Formula & Space group & Functional & Result \\
\hline
AgLuTe2 & P-421m, tetragonal & DFT (r2SCAN) & average volume per atom 28.7 Å³/atom \\
Na4SrSb2 & R-3m, rhombohedral & r2SCAN+rVV10 & calculated Kane energy EP of the lowest direct interband transition 3.56 eV; calculated optical absorption edge minus bandgap 0.14 eV \\